Compound & Space group & Case & Functional & Remark & Valence band maximum below the vacuum level [eV] \\
\hline
In2Ga2PAs3 & R3m & (11-20) slab, 10.2 Å thick film & PBE & - & 4.92 \\
InGaZnO4 & R3m & (11-20) slab, 8.3 Å thick film & PBE+D3(BJ) & - & 6.04 \\
cotunnite-type BaH2 & - & (001) slab, 7.8 Å thick film & PBE & - & 3.71 \\
GaAl2P2N & Imm2 & (100) slab, 3.6 Å thick film & PBEsol & - & 5.39 \\
CuPt-type GaInAs2 & - & (11-20) slab, 6.2 Å thick film & r2SCAN & - & 5.20 \\
Ga2TeSe & R3m & freestanding sheet, 1 monolayer & HSE06@PBE & doubtful & 5.46 \\
MgZnO2 & R-3m & (10-10) slab, 4.3 Å thick film & PBEsol & - & 4.13 \\
NbN & I4_1md & (110) slab, 6.2 Å thick film & PBEsol & - & 3.01 \\
tetragonal GeO2 & - & (100) slab, 11.1 Å thick film & PBEsol & - & 8.34 \\
Ge2Sc2Se5 & P-3m1 & sheet, 1 layer & rev-vdW-DF2 & - & 6.06 \\
CdI2-type HfSe2 & - & freestanding sheet, 3 monolayers & HSE06@PBE & - & 5.87 \\
3R-MoSe2 & - & freestanding sheet, 4 monolayers & optB86b-vdW & doubtful & 4.94 \\